Simulation summary

rev-vdW-DF2 gives B2 AlCo a density of states within about 0.2 eV of the Fermi level of 0.436 states/eV per atom and a mean Fermi velocity of 3.148 10⁵ m/s. LDA gives WVO4 (Cmmm) (+2.4% uniaxial strain along [100]) a density of states within about 0.2 eV of the Fermi level of 0.665 states/eV per atom, a spin polarisation near the Fermi level of 8.33 % and a largest spin moment on one atom of 0.910 μB. PBE+D3(BJ) predicts that MoVS3Te (P3m1) ((0001) plane strained biaxially by -1.2%) (remark: doubtful: the average over energy may be far from the value at the Fermi level itself, and can even change the other way) has a density of states within about 0.2 eV of the Fermi level of 0.464 states/eV per atom and a spin polarisation near the Fermi level of -38.69 %. r²SCAN gives PtCu (P3m1) ((0001) plane strained biaxially by +1.5%) a density of states within about 0.2 eV of the Fermi level of 0.540 states/eV per atom, an energy relative to the unstrained cell of 6.952 meV/atom and a mean in-plane stress, positive in tension of 5.406 GPa. PBE+D3 predicts that SrSbP (P4/nmm) (+0.8% biaxial strain in the (001) plane) (remark: doubtful: the k-mesh, or the interpolation on it, may be too coarse) has a density of states within about 0.2 eV of the Fermi level of 0.101 states/eV per atom. PBE predicts that Pt2Ge3 (P-3m1) (cell parameters taken from Ni2Ge3) has a density of states within about 0.2 eV of the Fermi level of 0.442 states/eV per atom, a Drude plasma energy (mean over directions) of 7.114 eV, a Drude plasma energy (in the basal plane) of 7.592 eV, a Drude plasma energy (along c) of 6.046 eV, a resistivity times mean free path, ρλ (mean over directions) of 8.586 10⁻¹⁶ Ω m² and a resistivity times mean free path, ρλ (in the basal plane) of 7.708 10⁻¹⁶ Ω m². LDA predicts that Fe4Co3Pd (Im-3m) has a density of states within about 0.2 eV of the Fermi level of 1.206 states/eV per atom, a spin polarisation near the Fermi level of -75.10 % and a largest spin moment on one atom of 2.617 μB. PBE+D3(BJ) gives HfTiSSe3 (P3m1) (remark: doubtful) a density of states within about 0.2 eV of the Fermi level of 0.186 states/eV per atom. PBE gives NbPtSe2Te2 (Pm) a density of states within about 0.2 eV of the Fermi level of 0.566 states/eV per atom. BLYP predicts that Mn2SeTe (P-6m2) ((11-20) plane strained biaxially by -0.5%) (remark: doubtful) has a density of states within about 0.2 eV of the Fermi level of 0.118 states/eV per atom. r²SCAN gives Pd6GeSi2 (P-62m) ((0001) plane strained biaxially by +2%) a density of states within about 0.2 eV of the Fermi level of 0.199 states/eV per atom and a mean in-plane stress, positive in tension of 1.578 GPa. r²SCAN predicts that Ba3Ca3AlBiO2 (P-4m2) (remark: doubtful) has a density of states within about 0.2 eV of the Fermi level of 0.145 states/eV per atom. PBEsol predicts that CoNiSi4 (P4/mmm) has a density of states within about 0.2 eV of the Fermi level of 0.187 states/eV per atom. revPBE gives Au6SnGe (Pmm2) a density of states within about 0.2 eV of the Fermi level of 0.285 states/eV per atom. PBEsol predicts that In3AlN2Sb2 (Cmm2) has a density of states within about 0.2 eV of the Fermi level of 0.272 states/eV per atom. GFN1-xTB (tight binding) gives SiC (silicon carbide) (Pmma) a density of states within about 0.2 eV of the Fermi level of 0.201 states/eV per atom.